Ca1 Ni4 Si2 (P4_2/mnm) / DFT-r2SCAN / formation energy -0.51 eV per atom
Br6 Cs2 Rb1 Tl1 (Fm-3m) / HSEsol / formation energy -1.39 eV per atom
Ce1 Ga8 K1 (Cmmm) / DFT-r2SCAN / formation energy -0.36 eV per atom
O6 Si1 Te2 (P2_1) / r2SCAN+rVV10 / formation energy -1.65 eV per atom
As2 Ba2 Se6 Sn1 (P-3) / DFT-r2SCAN / formation energy -1.02 eV per atom
Ag3FeCl6 (C2/m) / r2SCAN+rVV10 / formation energy -0.83 eV per atom
O4 Rh1 Sb1 (I4_1md) / DFT-r2SCAN / formation energy -1.30 eV per atom
Cl5 Cu1 Li4 (P2/m) / DFT-r2SCAN / formation energy -1.75 eV per atom
Ag2 F5 K1 Na1 (Pmc2_1) / DFT-r2SCAN / formation energy -2.00 eV per atom
Ca6 Ni23 (Fm-3m) / DFT-r2SCAN / formation energy -0.04 eV per atom
La2 Na1 O6 Ta1 (P2_1/c) / DFT-r2SCAN / formation energy -3.35 eV per atom
hexagonal LaCl3 / DFT-r2SCAN / formation energy -2.79 eV per atom; vs lab value: formation enthalpy = -1072.2 kJ/mol (298 K)
La1 Pd4 Sb12 (Im-3) / DFT-r2SCAN / formation energy -0.34 eV per atom
B4 K1 Pt4 (I4/m) / DFT-PBE / formation energy -0.20 eV per atom
Co4 Ge3 Ti3 (Imm2), no spin / DFT-r2SCAN / formation energy -0.52 eV per atom
F1 Gd1 S1 (P4/nmm) / DFT-PBE / formation energy -2.98 eV per atom
Ga1 I4 K1 (P2_1/c) / HSEsol / formation energy -0.97 eV per atom
Be2 Os2 Th1 (I4/mmm) / DFT-PBEsol / formation energy -0.16 eV per atom
Ag2 Cl1 Cs1 Te1 (I4mm) / DFT-r2SCAN / formation energy -0.83 eV per atom
As2 Ba1 In2 (R-3m) / DFT-PBE / formation energy -0.63 eV per atom
AlSbO4 (Pnc2) / DFT-r2SCAN / formation energy -2.28 eV per atom
RhPtGe (Pnma) / DFT-r2SCAN / formation energy -0.43 eV per atom
Ga1 Nb1 Ni8 (P4/m) / DFT (LDA) / formation energy -0.24 eV per atom
Cs2 Mn1 O3 (Cmcm) / r2SCAN+U / formation energy -1.75 eV per atom